Computed values

Compound; Symmetry; System; Method; Result
rhombohedral Cd3SiO5; R3m; -; r2SCAN; incompressibility 133 GPa
orthorhombic Sc3RhS6; Fdd2; -; r²SCAN+rVV10; "crystal density 3.58 g/cm^3; energy relative to competing phases 63 meV atom⁻¹; atomization energy per atom 5.45 eV per atom"
monoclinic Cs2KYH6(10-1) surface; P21; -; r2SCAN; surface formation energy 0.2 J/m^2
tetragonal NiBe3(112) surface; I4/mmm; nonmagnetic calculation; r2SCAN; vacuum work function 5.2 eV
Al3As5O12; R3; -; HSE06; "calculated direct band gap 5.04 eV; calculated band gap with SOC 5.04 eV; crystal density 4.42 g/cm^3; energy relative to competing phases 175 meV atom⁻¹"
Sr2BN2F; Pnma; -; HSE06; calculated VBM–CBM gap 3.6 eV
trigonal K3V5O14; P31m; -; r2SCAN; "modulus of rigidity 21 GPa; E 54 GPa"
tetragonal Ba4Pb2CuTi4TaNb2O22; P4/mmm; -; HSE06; calculated VBM–CBM gap 1.7 eV
tetragonal Ta3Au4; I4/mmm; -; r2SCAN; "crystal density 18.19 g/cm^3; energy relative to competing phases 64 meV atom⁻¹; atomization energy per atom 5.43 eV per atom; density of states at the Fermi energy 0.56 per eV per atom"
PaBO4; I41/amd; -; HSE06; calculated VBM–CBM gap 4.3 eV
cubic Sm4Ru7Ge6; Im-3m; -; r2SCAN; "crystal density 9.71 g/cm^3; energy relative to competing phases 94 meV atom⁻¹; density of states at the Fermi energy 0.53 per eV per atom"
monoclinic K4BaY6S12; C2/m; -; r²SCAN+rVV10; net spin moment 0.0 μ_B/atom
tetragonal Ba3Ta4O12; I4/mmm; -; r2SCAN; ΔHf -3.2 eV per atom
cubic Cs16TlAg8Bi7Cl48(100) surface; Fm-3m; -; r2SCAN; surface formation energy 0.2 J/m^2
orthorhombic La2Si3(010) surface; Cmcm; -; RPBE; N adsorption energy (RPBE) -0.87 eV
hexagonal TlGaO3; P63/mmc; -; HSE06; calculated VBM–CBM gap 1.9 eV